Calculated properties

| Crystal | Symmetry | System | Method | Result | measured |
|---|---|---|---|---|---|
| CdAl4O7 | C2/c | - | r²SCAN0 | calculated minimum direct band gap 6.15 eV; calculated band gap with SOC 6.15 eV; crystallographic density D$_x$ 3.85 g/cm3; energy above the convex hull of competing phases 22 meV atom⁻¹ | - |
| Ti3GaO | Cmcm | spin-orbit: if heavy | r²SCAN with the coupling to phonons | electronic heat capacity coefficient calculated with r2SCAN, after any correction for spin-orbit interaction 12.43 mJ/(mol K²) | - |
| CeRb$_2$O$_3$ | C2/m, #12 | - | HSE06, with a core hole and no reference | mean E$_B$(O 1s) from core-hole HSE06 525.66 eV | - |
| GaAs | - | - | Boltzmann equation in r²SCAN | relative coherence contribution to the lattice thermal conductivity at 300 K (BTE, r2SCAN) 0.28 %; ratio of κ$_L$ in the most conductive direction to that in the least conductive at 300 K (Boltzmann transport, r²SCAN) 1.00; κ$_{lat}$ along the lowest-conductivity axis (T = 300 K, BTE, r²SCAN) 44.28 W/m-K; average phonon broadening relative to mode frequency at 300 K from the BTE with the r2SCAN functional 0.47 %; Tr(κ$_L$)/3 at 300 K from DFT (r2SCAN) and the Boltzmann transport equation 44.28 W/m-K; average lattice thermal conductivity at 300 K for a grain size of 20 nm (r2SCAN) 7.31 W/m-K | thermal conductivity = 0.46 W/(cm K) (high resistivity) |